Computed values

aqueous [Ca(C₆H₄O₂)(H₂O)₆] complex, capped octahedral, singlet, ligand bound by 1 phenolic O; ligand, in any protonation state: catecholate by B3LYP-D4/C-PCM with no outer waters -> highest vibrational wavenumber in the harmonic approximation 3850 1/cm
surface-fluorinated α-Al₂O₃(0001), 15.3 F nm⁻², ligand transfer F* + AlCl(CH3)2 → CH3* + AlFCl(CH3), which hands CH3 to a top Al atom (originally bonded to 3 O and 3 F), simulation cell with a 1.37 nm² cross-section parallel to the surface by ωB97M-V//r2SCAN+rVV10 (remark: r2SCAN+rVV10 missed its lab check on barriers; a surface atom is also pulled from its site; the product has a lower form) -> overall activation barrier including product desorption (maximum energy increase from any state to a subsequent one) 2.63 eV
BaGaGe [P6₃/mmc], r2SCAN-relaxed structure by r2SCAN + spin-orbit coupling -> ⟨vF⟩ 4.89 ×10⁵ m/s
Si₄₆N₃₂C₂₆H₂₈ model of a-SiCN:H at 21 at% H, one CH4 molecule, energetically preferred site in one glass model, centered 2.46 Å from the nearest atom of the unperturbed network, closest approach H–H at 2.21 Å by r2SCAN on r2SCAN+rVV10 geometries (remark: not checked against measurements; the glass is a bond-switching model; for the intact gas, which may also react with the glass) -> energy of solution from the gas phase (negative if energetically favourable) -0.10 eV
oxygen interstitial (O_i) in low-density amorphous InGaZnO₄, density 5.24 g/cc, at a site where it rests at charge 0 as a peroxide ion, with O bonded to Ga at 1.99 Å, In at 2.21 Å, and O bonded to Zn at 2.07 Å, In at 2.25 Å, Zn at 2.29 Å by HSE06 (remark: a learned potential made the glass; not checked against measurements, and a related check on crystals missed; the RPA puts such levels lower in energy; one site in one model; includes a lasting rearrangement of the glass) -> (0/2−) defect level below the bottom of the conduction band 1.12 eV
fluorinated bixbyite In2O3(111), with 3.4 F per nm², reaction In(C2H5)* + F* + Zn(C2H5)2(g) → In(C2H5)2* + ZnF(C2H5)(g) at a top In atom (originally bonded to 3 O and 3 F), 1.78 nm² cell by r2SCAN+rVV10 (remark: not checked against measurements; a state may be metastable) -> reaction energy of the ligand's uptake 2.17 eV
coherent epitaxial Pd film on Mo(110), 3 ML thick by r2SCAN+rVV10 -> surface work function 5.22 eV, d_min(first layer–Mo_sub) 2.69 Å, mean Bader charge per first-layer atom -0.28 e, magnitude of the topmost atomic layer's Hirshfeld magnetic moment per atom (spin only) 0.00 μ_B, d-band center of the top layer relative to the Fermi level -1.65 eV
atomic F adsorbed on bare hexagonal La2O3(0001), adsorbate density 0.83 nm^-2 by r2SCAN+rVV10 (remark: not checked against measurements) -> E_slab+ads − E_slab − E_ads,free -2.99 eV, E(adsorbate/surface) − E(surface) − ½E(F₂) -2.13 eV